[r2SCAN+rVV10] Zr38O34.1N27.9 glass (remark: a learned potential made the glass; this method failed its lab check; its conductivities tend to be low): AF thermal conductivity at 100 K = 0.513 W/m·K, AF thermal conductivity at 150 K = 0.722 W/m·K, AF thermal conductivity at 200 K = 0.869 W/m·K, AF thermal conductivity at 250 K = 0.971 W/m·K, AF thermal conductivity at 400 K = 1.13 W/m·K, AF thermal conductivity at 500 K = 1.18 W/m·K
[r2SCAN+rVV10] Al-doped SiO2 glass (6 cation % Al) (remark: a learned potential made the glass; the cells have voids; this method failed its lab check; its conductivities tend to be low): AF thermal conductivity at 100 K = 0.455 W/m·K, AF thermal conductivity at 150 K = 0.640 W/m·K, AF thermal conductivity at 200 K = 0.769 W/m·K, AF thermal conductivity at 250 K = 0.862 W/m·K, AF thermal conductivity at 400 K = 1.03 W/m·K, AF thermal conductivity at 500 K = 1.09 W/m·K
[r2SCAN+rVV10] amorphous Sn68Zn32 oxide (remark: a learned potential made the glass; this method failed its lab check; its conductivities tend to be low): AF thermal conductivity at 100 K = 0.433 W/m·K, AF thermal conductivity at 150 K = 0.575 W/m·K, AF thermal conductivity at 200 K = 0.673 W/m·K, AF thermal conductivity at 250 K = 0.742 W/m·K, AF thermal conductivity at 400 K = 0.849 W/m·K, AF thermal conductivity at 500 K = 0.882 W/m·K
[r2SCAN+rVV10] germanium-silicon-tellurium glass (12 at.% Ge, 8 at.% Si and 80 at.% Te) (remark: a learned potential made the glass; this method failed its lab check; its conductivities tend to be low): AF thermal conductivity at 100 K = 0.117 W/m·K, AF thermal conductivity at 150 K = 0.120 W/m·K, AF thermal conductivity at 200 K = 0.121 W/m·K, AF thermal conductivity at 250 K = 0.122 W/m·K, AF thermal conductivity at 400 K = 0.123 W/m·K, AF thermal conductivity at 500 K = 0.123 W/m·K